| crystal | space group | functional | bulk modulus [GPa] |
|---|---|---|---|
| Ta5V | Cmmm | PBEsol | 205 |
| MgAg2SnSe4 | I-42m | PET-OMAD-S (machine-learned potential) | 50 |
| Ir2Si2Sr | I4/mmm | HSE03 | 121 |
| Cs3RbS2 | P-4m2 | optPBE-vdW | 15 |